Formula & Space group & System & Functional & Remark & Result \\
\hline
F in-diffusion saddle point at the (100)-oriented W surface & - & 1.2 F atoms per nm², between the lowest-energy surface and subsurface (depth ≤ 2.15 Å) sites & rev-vdW-DF2 & - & F local-mode frequency, lower of two normal to the migration path, host frozen 450 cm-1; higher frequency of the two F modes orthogonal to the reaction coordinate in a rigid host 509 cm-1 \\
gaseous Ge(OH)(OiPr) & - & name: hydroxo(isopropoxo)germanium & binary-encounter-Bethe (BEB) theory on G0W0 levels//ωB97X-D3(BJ) & not checked against measurements & kiz (Maxwellian, Te = 2 eV) 3e-16 m³/s; kiz (Maxwellian, Te = 3 eV) 2.7e-15 m³/s; kiz (Maxwellian, Te = 5 eV) 1.9e-14 m³/s; kiz (Maxwellian, Te = 10 eV) 1e-13 m³/s \\
amorphous gallium zinc oxide with an atomic Ga:Zn ratio of 5:1 & - & Ga atom (bonded to 5 O; to 4 O without the defect; 3.38 Å from the defect) at an O vacancy holding two H (charge 0; as two H on metals; the missing O was bonded to 3 Ga; nearest metals Ga at 1.7 Å, Ga at 1.9 Å, Ga at 2.1 Å, Zn at 2.9 Å and Ga at 3.0 Å) & r2SCAN & such values missed their lab check; a learned potential made the glass & nuclear quadrupole coupling constant C_Q of ⁷¹Ga 12.5 MHz; η (EFG) 0.73 \\
amorphous In-Ga oxide (In:Ga = 1:5) & - & O atom (neighbours Ga at 1.86 Å (which has 4 O), Ga at 1.92 Å (5 O), In at 2.05 Å (5 O)), defect-free, quenched sample 1, 1 eV broadening, energy scale calibrated to ZnO's measured peak & LAK with a full core hole on r²SCAN geometries & not checked against measurements; a learned potential made the glass & maximum cross-section σ_max of the 1st of 4 O K-edge absorption peaks 0.81 Mb; O K-edge XANES peak height (absolute cross section, 2nd of 4 peaks) 0.83 Mb; σ_peak (O K-edge XAS, peak 3 of 4) 0.83 Mb; absolute height of the 4th of 4 oxygen K-edge XAS peaks 0.46 Mb \\
reaction AlH2(Cp)* → AlH(Cp)* + H* on Al-terminated NiAl(100) & - & - & harmonic transition-state theory on optB88-vdW//rev-vdW-DF2 & the same calculation in rev-vdW-DF2 missed its lab check on barriers & log10 of the reaction probability per incident gas molecule at 300 °C 0.0 \\
gas-phase reaction Ta(CH3)3Cl2 + CH3SH → Ta(CH3S)(CH3)3Cl + HCl & - & - & ωB97M-V//ωB97X-D3(BJ) & - & Eckart tunneling correction factor for the highest transition state at 100 °C 1; Eckart tunneling correction factor for the highest transition state at 200 °C 1; Eckart tunneling correction factor for the highest transition state at 300 °C 1; Eckart tunneling correction factor for the highest transition state at 400 °C 1 \\
Si-Si bond-cleavage reaction of SiH(OH)-SiH2 in the ring SiH(OH)(SiH2)5 with OH⁻ in aqueous medium (a-Si cluster model) & - & plus 3 explicit H2O, etchant conc. 1 M, proceeding associatively & LC-ωPBE-D3(BJ)/SMD//B3LYP-D4 & this method missed its lab check & relative Gibbs energy of the pre-reactive complex (25 °C, separated reactants as zero) -11.0 kJ mol⁻¹; G(TS1) − G(separated reactants) for Si–O formation at 25 °C 46.0 kJ mol⁻¹; ΔG for forming the first intermediate, an adduct, from the separate reactants at 25 °C 22.1 kJ mol⁻¹; ΔG(TS2, Si–Si cleavage) vs. separated reactants at 25 °C 32.2 kJ mol⁻¹; Gibbs free energy change at 25 °C from the separated reactants to the second intermediate, with the bond broken and a new group bonded to the central atom 9.4 kJ mol⁻¹; ΔG(TS3, H transfer) vs. separated reactants at 25 °C 11.7 kJ mol⁻¹ \\
amorphous SiO2 with 4.1 OH groups/nm² & - & surface Si atom (bonded to 3 O, and to N of the adsorbate; 1.7 Å below the adsorbate-free surface's top heavy atom) beside adsorbed atomic N, adsorbed at an areal density of 0.69/nm² & PBEsol ΔSCF on r²SCAN+rVV10 geometries & its lab check passed, but had no case like this; one small patch, and a learned potential made the glass; the surface is metastable, as it has a lower form; a bond of the surface opens & Si 2p3/2 core-level binding energy (CLBE, from the surface's pre-adsorption vacuum level, aligned to one measured peak) 108.31 eV; ΔEB(Si 2p3/2) relative to the substrate line -0.28 eV \\
the gas-phase abstraction Rh(Me-amd)(CO)2 + NH2 → Rh(CH3NC(CH2)NCH3)(CO)2 + NH3 & - & Me-amd: N,N'-dimethylacetamidinate & transition-state theory with Eckart tunneling on r²SCAN-D4//ωB97X-D3(BJ) & not checked against measurements & log₁₀[k∞(100 °C)/(cm³ molec⁻¹ s⁻¹)] -14.1; log₁₀[k∞(200 °C)/(cm³ molec⁻¹ s⁻¹)] -14.0; log₁₀[k∞(300 °C)/(cm³ molec⁻¹ s⁻¹)] -13.8; log₁₀[k∞(400 °C)/(cm³ molec⁻¹ s⁻¹)] -13.7 \\
HfSiO4 & I41/amd & La on Hf's site next to a vacancy of O, charge +2, spin 1/2, about C1 symmetry, nucleus: O with 1 Si at 1.65 Å and 2 Hf at 2.16 to 2.28 Å, 2.28 Å from the atom with the most spin & HSE06 & the defect's images may have set the spin's place & isotropic hyperfine parameter a for ¹⁷O -49.7 MHz; anisotropic part b of the ¹⁷O hyperfine interaction (A∥ = a_iso + 2b) -50.8 MHz; ¹⁷O nuclear quadrupole coupling e²Qq/h 3.75 MHz; quadrupole asymmetry parameter 0.74; site spin magnetisation (Voronoi-cell integration) 0.302 electrons; PAW-sphere s spin population of the atom 0.008 electrons \\
ZrO2 in the polar orthorhombic phase (space group Pca2_1, No. 29) with uncompensated V_O on 1.56% of O sites & - & (001) film strained 0% biaxially, Zr32O63 model cell, polarization reversed uniformly by way of the tetragonal structure & PBEsol & not checked against measurements & polarization reversal barrier 43.4 meV per formula unit; energy difference between the reversed and initial states at fixed dopant positions 0.1 meV per formula unit; ½ΔP on switching, c-axis component 55.4 μC/cm² \\
ordered AlSb0.75As0.25 & P-43m, No. 215 & substitutional iron impurity at the aluminum site (FeAl), ordered alloy & r²SCAN+rVV10 with HSE06 band edges & such peaks were too low in GaN; this method missed its lab check on levels & PL peak position for radiative hole capture by the -1 charge state 0.76 eV \\
clean InN(0001)-2×2 with In adatoms & - & neutral Be atom on In's site, 1.30 nm² cell & r²SCAN+rVV10 & this method missed its lab check; the polar slab has an unscreened field; the reference's carrier lies at the surface, so it depends on that one's depth & surface segregation energy from the fifth atomic layer to an adatom-bearing site (negative if favourable) -1.05 eV; ΔE(5 → 1, threefold site) for segregation between atomic layers (negative if favourable) -1.00 eV; energy of segregation to atomic layer 3 from atomic layer 5 (negative values favor segregation) -0.20 eV \\
anatase TiO2 supercell of 24 formula units with 2 Ti replaced by Y and 1 O vacancy & - & zero-stress geometry in Pm, lowest-energy atomic arrangement found, directions of the perfect anatase cell, taking a ≤ b & PBEsol & the same calculation in r2SCAN+rVV10 missed its lab check; the cell is polar, so this may be a frozen ferroelectric's response & soft-mode frequency (E ∥ a) 129 cm-1; ω_soft (E ∥ b) 239 cm-1; ω_soft (E ∥ c) 311 cm-1; soft-mode dielectric strength normalised to the sum over all polar phonons (E ∥ a) 0.12; soft-mode fraction of the ionic dielectric constant along b 0.18; relative contribution of the soft mode to the lattice dielectric constant along c 0.10 \\
amorphous In-Ga-Zn oxide (In:Ga:Zn = 2:3:1) & - & In atom (bonded to 5 O; 3.96 Å from the defect) at an O vacancy (charge 0; the missing O was bonded to 1 In and 2 Ga; nearest metals Ga at 1.6 Å, Ga at 1.6 Å, In at 2.3 Å, Ga at 3.5 Å and Ga at 3.8 Å) & LAK on r²SCAN geometries & such values missed their lab check, which had only other elements; a learned potential made the glass & ¹¹⁵In NMR quadrupolar coupling parameter C_Q -303 MHz \\
ordered Hf0.5Zr0.5O2 & Pc, No. 7 & substitutional platinum impurity at the hafnium site (PtHf), polar orthorhombic phase, Hf and Zr in alternate (001) planes, charge +1, spin 1/2, about C1 symmetry, nucleus: Hf with 7 O at 2.01 to 2.43 Å, 2.43 Å from the atom with the most spin & DD-PBE0 on HSE06 geometries & - & site spin magnetisation (Voronoi-cell integration) -0.004 electrons \\
rutile SnO2 & P42/mnm & Zn on Sn's site, charge 0, spin 1, about C2v symmetry, nucleus: Sn with 6 O at 2.01 to 2.08 Å, 4.71 Å from the atom with the most spin, mean of 2 alike & r²SCAN on HSE06 geometries & a lower, rearranged state exists; the isotropic part lacks core polarization & isotropic component of the tin-119 hyperfine tensor 11.0 MHz; anisotropic part (A∥ − a)/2 of the ¹¹⁹Sn hyperfine interaction 0.18 MHz \\
anatase TiO2 (I41/amd) with Ge on 3.12% of the Ti sites (9.1×10²⁰ cm⁻³) & - & periodic array of neutral dopants, at the undoped r2SCAN lattice, no spin-orbit coupling & r2SCAN & not checked against measurements & root-mean-square matrix element for electron scattering by dopants, multiplied by the cell volume, at wavevector transfer 0.66 Å⁻¹ and 0.12 eV from the band edge 46 eV Å³ \\
reconstructed variant of F-bearing amorphous Al2O3 & - & one impact of a neutral 15 eV Ar atom, polar angle 0°, aim offset 0.1 Å from the middle of the largest open gap between the top atoms, incoming line 0.39 Å from Al (1.4 Å below top) and 1.55 Å from O (0.9 Å below top), 0 K substrate, depths below the host's highest atom, negative above it & r²SCAN molecular dynamics & one trajectory, not a mean; a learned potential made the glass & potential energy gain after 71.8 fs 7.85 eV; potential energy gain after 92.3 fs 8.11 eV; potential energy gain after 114.8 fs 6.59 eV; potential energy gain after 154.9 fs 6.10 eV; potential energy gain after 196.8 fs 5.38 eV \\
reaction Cu(P(CH3)3)(Cp)* → Cu(Cp)* + P(CH3)3* on Al-terminated θ-CuAl2(001) precovered with 3.3 (Cp) per nm² & - & in-plane cell area 1.83 nm² & rev-vdW-DF2 & the barrier may be far too high, as the path may not begin at the reactant's lowest pose; the layer rearranges into a higher form than its reference, and a lower one may exist; the search may have missed a lower arrangement of the layer & d(Cu–P) at the transition state for the bond being cleaved 3.66 Å; magnitude of the imaginary frequency at the transition state in the rigid-slab approximation 34 cm-1; Bader charge on the adsorbate in the transition state (net) -0.98 e; ΔZPE‡ (forward) -0.01 eV \\
bare Pt(111) & - & ordered monolayer of the phosphonic acid C11H26NO3P (R-PO(OH)2 → RPO3H* + ½ H2, R = 11-aminoundecyl), 3.75 molecules per nm², 1 per cell & rev-vdW-DF2 & this kind of calculation missed its lab check; such tilts were far too large & off-normal tilt of the molecular chains 50 ° \\
reaction Si3H8* → SiH3SiH2* + SiH3* on Si-terminated C54-TiSi2(111) precovered with 3.7 N(CH3)2 per nm² & - & in-plane cell area 1.36 nm² & harmonic transition-state theory on RPBE//rev-vdW-DF2 & the layer rearranges into a higher form than its reference, and a lower one may exist; a lower path, on which other bonds change too, may exist & lg(k_rev/s⁻¹) at 300 °C, site-normalised, unit coverages 2.6 \\
an O vacancy near the interface of amorphous Al2O3 on bixbyite In2O3(001) & - & 2.5 Å into the bixbyite In2O3 from interface 2, at a site bonded to 4 In & HSE06 & one site in one model & total spin magnetisation in charge state 0 0.00 μ_B; minimum indium–indium separation across the vacancy in the 0 charge state 3.25 Å \\
Al in place of Hf at the 180° domain wall on (010) in polar orthorhombic (Pca21) Hf0.5Zr0.5O2 & - & with the tetragonal pattern kept and the polar layers in register, cations ordered in planes that alternate along c, at -1% biaxial strain across the polar axis, charge -1, defect at (0, 0, 0) of the non-polar parent's cell, one defect per 53 Å² of wall & PBEsol on r²SCAN+rVV10 geometries & not checked against measurements; uncorrected for its images' field, which can attract the wall & magnitude of the energy change of the defect from one domain to the other 0.000 eV \\
Σ5 (210)[001] symmetric tilt grain boundary in L12 Al3Sc & - & stretched perpendicular to the GB plane at 0 K, in-plane lattice parameters fixed, bicrystal of 56 sites, 4.1 Å minimum width, GBs 13 Å apart, energy cutoff of 450 eV, strain measured from the undoped bicrystal length, tension taken as positive & PBEsol & - & normal stress at 0% strain 0.0 GPa; normal stress at 3% strain 3.4 GPa; normal stress at 6% strain 6.0 GPa; normal stress at 9% strain 8.6 GPa; normal stress at 12% strain 10.7 GPa; normal stress at 15% strain 12.3 GPa \\
zinc-blende gallium monoarsenide & - & complex formed by a gallium-on-arsenic antisite defect and a gallium-on-arsenic antisite defect (GaAs–GaAs), charge 0, spin 1, about Cs symmetry, nucleus: As with 4 Ga at 2.44 to 2.46 Å, 4.11 Å from the atom with the most spin, mean of 2 alike & r²SCAN on HSE06 geometries & the ground state is unsure & arsenic-75 quadrupolar coupling constant CQ 14.7 MHz; site spin magnetisation (Voronoi-cell integration) 0.039 electrons \\
hydroxylated monoclinic ZrO2(001) with 7.5 bridging OH per nm² & - & etch step HCl(g) → Cl (on 1 Zr) + H (on 1 O) (HCl splitting its H-Cl bond, starting over Zr and O), simulation cell of 1.07 nm² & r²SCAN+rVV10 & - & ZPE correction to the reaction energy (separated reactants → product) 0.14 eV \\
pentatitanium trisilicide & P63/mcm, No. 193 & Ar bound to the Ti vacancy, energetically most favorable Ti site, Ar adjacent to 5 Ti and 3 Si & r²SCAN+rVV10 on rescaled r²SCAN geometries & not checked against measurements; includes the vacancy's move to another kind of site & interstitial Ar–vacancy binding energy without zero-point correction (positive = attractive) 0.85 eV; Ar–vacancy binding energy (relative to interstitial Ar, positive for attraction, with r2SCAN ZPE correction) 0.85 eV \\
clean β2(2×4)-reconstructed GaAs(001) & - & reaction 2 Sb (top layer) → Sb2(g) + a dimer vacancy (desorption of a group V dimer) at the two atoms of one dimer (bare Sb and bare Sb), top-dimer site, 2.55 nm² simulation cell & r²SCAN+rVV10 & - & ZPE(separated products) − ZPE(initial state) -0.03 eV \\
atomic oxygen adsorbed on the Ir(111) surface at a cyclopentadienyl precoverage of 1.9 nm⁻² & - & in-plane cell area 1.61 nm² & rev-vdW-DF2 & the layer has a lower arrangement that the search missed & net QTAIM charge on the adsorbate -0.82 e; ΔWF on adsorption 0.05 eV; upper end of the adsorbate's harmonic vibrational spectrum 483 cm-1 \\
ruthenia & P42/mnm, No. 136 & P bound to the O vacancy, P with 3 O in its coordination shell, host Ru pushed out of the lattice sites, energy to create the vacancy included, P supplied by P2 gas, O removed to a pure O reservoir & r2SCAN & not checked against measurements; run without spin, though r2SCAN would give the crystal moments & dissolution energy neglecting zero-point vibrations 0.84 eV; zero-point-corrected energy of solution ΔE_sol 0.93 eV \\
hexagonal gallium mononitride & - & complex formed by a substitutional oxygen impurity at the nitrogen site and a hydrogen interstitial defect (O_N–H_i), total magnetic moment 1 μB for q = +1 and 0 μB for q = 0, metastable configuration at q = +1 & HISS & one charge is never the lowest (negative U); the pair isn't bound at some charges; such barriers missed their lab check, and real ones can be far lower & classical barrier to electron trapping by the defect in charge state +1, from configuration-coordinate curves 0.24 eV; Marcus barrier height for electron trapping at the defect with charge +1 0.34 eV; classical barrier to hole trapping by the defect in charge state 0, from configuration-coordinate curves 0.06 eV; Marcus-theory energy barrier to hole capture, initial charge 0 0.01 eV \\